Computed values

Task: estimate the PBEsol result for trigonal HgCd2S2Te (space group P3m1).
Answer: volume per atom 27.9 Å^3/atom

Task: estimate the r2SCAN result for rhombohedral In4BN4As (space group R3m) (1 GPa).
Answer: lattice parameter a 3.273 Å, lattice constant c 51.08 Å, mass density 6.317 g/cm3, mean nearest-neighbor separation 2.013 Å and mean first-shell distance ⟨R⟩ for the In site 2.111 Å

Task: estimate the r²SCAN50 result for orthorhombic BaNiO2 (space group Cmcm).
Answer: computed VBM–CBM gap 6.74 eV

Task: estimate the r²SCAN+D3(BJ) result for monoclinic C34H24O2 (space group C2/c).
Answer: mass density 1.367 g/cm3, mean nearest-neighbor separation 1.141 Å, lattice parameter a 24.50 Å, cell length b 5.210 Å, lattice constant c 20.58 Å and angle β between the conventional lattice vectors a and c 120.8 degrees

Task: estimate the HSE06 result for tetragonal MgScAlTe4 (space group I-4).
Answer: volume per atom 34.8 Å^3/atom

Task: estimate the PBEsol result for tetragonal TaRh2Al5 (space group I4/mmm) (6 GPa).
Answer: B0 186 GPa

Task: estimate the HSE06 result for monoclinic Ba2UP2O10 (space group C2/m).
Answer: smallest first-neighbour distance of barium 2.660 Å and maximum distance from Ba to its first-shell neighbors 3.333 Å

Q: What does r2SCAN give for trigonal AgCu3Al6 (space group P3m1) (at the lattice parameters of CoCu3Al6)?
A: The mean nearest-neighbor separation is 2.396 Å and the mean distance d_avg of the 11 nearest atoms from the Ag site is 2.642 Å.

Q: What does GFN1-xTB (tight binding) give for monoclinic GaAl4BP6 (space group Cm) (under uniaxial strain of +3% in the [010] direction, other dimensions fixed)?
A: The strain energy per atom is 7.100 meV per atom and the uniaxial stress (tension positive) is 3.684 GPa.

Task: estimate the PET-OMat-S (machine-learned potential) result for orthorhombic Sc4S3 (space group Cmmm).
Answer: volume per atom 19.3 Å^3/atom

Q: What does SCAN give for Mg4Ge3Se5Te2 (space group R3m) (-3% biaxial strain in the (0001) plane)?
A: The electron band mass is 0.27 m_e.

Task: estimate the HSE06 result for orthorhombic BaCr2O5 (space group Pmmn) (under uniaxial strain of +3% in the [001] direction).
Answer: volume per atom 14.4 Å^3/atom

Q: What does vdW-DF-C09 give for orthorhombic V2SSe3 (space group Pmm2)?
A: The computed VBM–CBM gap is 0.00 eV.

Q: What does EV93 give for tetragonal CoTi3Cu4 (space group P4mm)?
A: The near-Fermi-level density of states (DOS, window half-width ≈ 0.2 eV) is 1.041 states/eV per atom.

Task: estimate the HSE06+D3 result for C8H8Br4 (space group P21/c) (+0.75% biaxial strain in the (001) plane).
Answer: electron band mass 2.18 m_e

Task: estimate the sX-LDA result for triclinic C10H8Br2Cl2N2Pd (space group P-1) (1 GPa).
Answer: computed VBM–CBM gap 3.62 eV